DFT results

crystal; symmetry; system; theory; remark; result; experiment
potassium disulfide; P6̄2m, No. 189; -; r²SCAN and r²SCAN+rVV10; signs depend on the cell's orientation; Pockels coefficient r11 -0.02 pm/V; -
TaW; Imma, No. 74; -; PBEsol with spin–orbit coupling; -; "(1/ρ)(dρ/dT) at 300 K 0.36 % per K; resistivity ρ at T = 77 K 1.1 uOhm cm; 8 nm wire resistivity at 300 K along the best of three axes 15 uOhm cm; current-weighted electron mean free path at 300 K 12 nm; Drude relaxation time at 300 K 15 fs; Wiedemann–Franz electronic thermal conductivity at 300 K 99 W m-1 K-1"; -
holmium chromite; Pnma, No. 62; at 600 K; r²SCAN+U; -; "frequency at 50% cumulative lattice thermal conductivity 65 cm^-1; frequency at 90% cumulative lattice thermal conductivity 267 cm^-1"; -
tetragonal iron disilicide; -; -; r²SCAN; -; E_form -0.21 eV/atom; formation enthalpy = -77.8 kJ/mol (tetragonal)